Crystal, Space group, Functional, Remark, Enthalpy of formation [eV per atom]
monoclinic Sn2Ge2SeTe3, "Cm, #8", AM05, doubtful: it includes the strain energy of another functional's geometry, -0.2
rhombohedral V4W, "R-3m, #166", PET-OMat-S (machine-learned potential), -, 0.0
Ti3Nb2C2N3, I4/mmm, DFT (PBEsol), -, -1.3
monoclinic Na2LaSbTeS3, "Pm, #6", DFT (r2SCAN), -, -1.4
monoclinic Zn3Ta2O8, "C2/c, #15", r²SCAN+D3(BJ)-ATM, -, -2.4
ZrAgAl, P63/mmc, r²SCAN+rVV10, doubtful: it includes the strain energy of another functional's geometry, -0.3
monoclinic MnCoFe2Pt4Pd2Ni2, "Pm, #6", MACE-MPA-0 (machine-learned potential), -, -0.1
cubic Ta3VMn4Co8, "Pm-3m, #221", MACE-MPA-0 (machine-learned potential), -, -0.1
SrMg2P2O8, P-3, DFT (PBEsol), -, -2.8
Pb2CdS3, Cmcm, r²SCAN+SOC, doubtful: it includes the strain energy of another functional's geometry, -0.6
wurtz-stannite Ag2CdSiS4, -, hybrid DFT (HSE06), -, -0.6
trigonal Nb4Se7S, "P3m1, #156", HSE06+D3(BJ), -, -1.0
monoclinic Sb2AsSe2, "C2/m, #12", r²SCAN+D3(BJ), -, -0.2
Hf2ZrW3N6, P3, PET-MAD-S 1.6 (machine-learned potential), -, -1.1
Mo2W2Cr9, R3m, r²SCAN+rVV10, -, 0.3
orthorhombic BaVS3, "Cmc2_1, #36", AM05, doubtful: it includes the strain energy of another functional's geometry, -1.5
LaLuO3, C2/m, hybrid DFT (HSE06), -, -3.5
trigonal Ba3NbFe2O9, "P-3m1, #164", DFT (PBEsol), -, -2.4
SnSTe, P21/c, LAK, doubtful: it includes the strain energy of another functional's geometry, -0.3
monoclinic MgNb3O8, "Cm, #8", MACE-MPA-0 (machine-learned potential), -, -2.8
Co3Ag2Al, C2/m, DFT (r2SCAN), doubtful: it includes the strain energy of another functional's geometry, 0.2
hexagonal Nb2Mn3Si, "P6_3/mmc, #194", DFT (r2SCAN), -, -0.3
orthorhombic Ta2NbW9, "Immm, #71", r²SCAN+SOC, -, -0.1
tetragonal ScTe4, "P4/mcc, #124", OFR2, doubtful: it includes the strain energy of another functional's geometry, -0.6
Ti2RuNiSb2, I-42d, SevenNet-l3i5 (machine-learned potential), -, -0.6
Ca2SiSe4, Cmmm, PET-OMat-S (machine-learned potential), -, -1.2
triclinic Sr4Ca4Mg3Ag, "P1, #1", DFT (PBEsol), -, 0.0
tetragonal Cs2N3Cl, "P4/mbm, #127", PET-MAD-S 1.6 (machine-learned potential), -, -0.9
monoclinic Ta3Nb3W, "Cm, #8", PET-OMAD-S (machine-learned potential), -, 0.0
CaCu4Zn4, I4/m, DFT (PBEsol), -, -0.1
CaLa3Te4, P63/mmc, SOGGA, doubtful: it includes the strain energy of another functional's geometry, -1.5
orthorhombic Ta3W2Mo3, "Immm, #71", r²SCAN+SOC, doubtful: it includes the strain energy of another functional's geometry, -0.2